Simulation summary

formula & space group & case & theory & single-atom hydrogen binding energy in the host [eV] & effective volume of one added hydrogen atom [Å3] & net spin moment change of the simulation cell after inserting one hydrogen atom [Bohr magnetons] \\
\hline
monoclinic Y₄C₇ & P2₁/c & interstitial hydrogen (Hᵢ) & r2SCAN & 0.37 & 0.9 & 0.00 \\